interstitial H in a non-crystalline In-Ga-Zn mixed oxide (In:Ga:Zn = 5:1:3 by moles of metal), O-In1Ga2 sites, averaged by r2SCAN (remark: a learned potential made the glass; not checked against measurements) → relative energy with respect to the average oxygen site, charge +1 0.10 eV
V_O defect in amorphous InGaZnO4 with a low density of 4.75 g/cm³, O-In1Zn3 sites, averaged by r2SCAN (remark: a learned potential made the glass; not checked against measurements) → relative energy with respect to the average oxygen site, charge +2 -0.29 eV
interstitial H in a non-crystalline In-Ga-Zn mixed oxide (In:Ga:Zn = 2:3:1 by moles of metal), O-site average, local bonding environment 1 In/1 Ga/1 Zn by r2SCAN (remark: a learned potential made the glass; not checked against measurements) → relative energy with respect to the average oxygen site, charge +1 -0.25 eV
oxygen vacancy in amorphous In–Ga–Zn–O (In:Ga:Zn = 1:2:1), O-In3Zn1 sites, averaged by r2SCAN (remark: a learned potential made the glass; not checked against measurements) → relative energy with respect to the average oxygen site, charge +2 -0.10 eV
vacant O site in amorphous In–Zn oxide (In:Zn = 1:2), O-In2Zn3 sites, averaged by r2SCAN (remark: a learned potential made the glass; not checked against measurements) → relative energy with respect to the average oxygen site, charge +2 -0.28 eV
an O vacancy in amorphous In-Ga-Zn oxide (In:Ga:Zn = 1:1:2), mean over O sites bonded to 2 In + 1 Zn by r2SCAN (remark: a learned potential made the glass; not checked against measurements) → relative energy with respect to the average oxygen site, charge +2 -0.25 eV
oxygen vacancy in amorphous In–Ga–Zn–O (In:Ga:Zn = 10:1:1), O-In3Ga1 sites, averaged by r2SCAN (remark: a learned potential made the glass; not checked against measurements) → relative energy with respect to the average oxygen site, charge +2 0.08 eV
interstitial H in amorphous In-Ga-Zn oxide (In:Ga:Zn = 5:1:6), mean over O sites bonded to 3 In + 1 Ga by r2SCAN (remark: a learned potential made the glass; not checked against measurements) → relative energy with respect to the average oxygen site, charge +1 0.12 eV
oxygen vacancy in amorphous In–Ga–Zn–O (In:Ga:Zn = 2:1:1), O-Ga2Zn1 sites, averaged by r2SCAN (remark: a learned potential made the glass; not checked against measurements) → relative energy with respect to the average oxygen site, charge +2 0.05 eV
oxygen vacancy in amorphous In–Ga–Zn–O (In:Ga:Zn = 1:1:4), O-site average, local bonding environment 2 In/1 Ga/1 Zn by r2SCAN (remark: a learned potential made the glass; not checked against measurements) → relative energy with respect to the average oxygen site, charge +2 0.00 eV
interstitial hydrogen in amorphous gallium zinc oxide (Ga:Zn = 1:2), mean value for oxygen sites that each bond to 3 zinc atoms by r2SCAN (remark: a learned potential made the glass; not checked against measurements) → relative energy with respect to the average oxygen site, charge +1 -0.49 eV
vacant O site in amorphous In–Zn oxide (In:Zn = 1:5), O-In1Zn3 sites, averaged by r2SCAN (remark: a learned potential made the glass; not checked against measurements) → relative energy with respect to the average oxygen site, charge +2 0.09 eV
oxygen vacancy in amorphous In–Ga–Zn–O (In:Ga:Zn = 2:1:2), O-site average, local bonding environment 1 In/2 Ga/1 Zn by r2SCAN (remark: a learned potential made the glass; not checked against measurements) → relative energy with respect to the average oxygen site, charge +2 0.65 eV
vacant O site in amorphous In–Ga oxide (In:Ga = 1:1), O-In2Ga1 sites, averaged by r2SCAN (remark: a learned potential made the glass; not checked against measurements) → relative energy with respect to the average oxygen site, charge +2 -0.02 eV
vacant O site in amorphous In–Ga oxide (In:Ga = 1:2), mean value for oxygen sites that each bond to 4 gallium atoms by r2SCAN (remark: a learned potential made the glass; not checked against measurements) → relative energy with respect to the average oxygen site, charge +2 -0.27 eV
oxygen vacancy in amorphous In–Ga–Zn–O (In:Ga:Zn = 2:1:3), O-site average, local bonding environment 2 In/1 Ga/1 Zn by r2SCAN (remark: a learned potential made the glass; not checked against measurements) → relative energy with respect to the average oxygen site, charge +2 -0.02 eV